Computed values

Q: What does r²SCAN+D3(BJ) give for As4 Cl4 S3 Se1 (No. 8) (remark: doubtful: the cell and its end members may not have kept one structure)?
A: The AsSCl–AsSeCl mixing energy (P21/m endmembers as reference) is -10.60 meV per atom.